DFT results

zeta-Nb2O5, interstitial Mo atom
functional: DD-RSH-CAM
shortest Mo–O bond length, q = +6: 1.74 Å
shortest Mo–O bond length, q = +3: 2.03 Å
shortest Mo–O bond length, q = +1: 2.04 Å
shortest Mo–O bond length, q = 0: 2.08 Å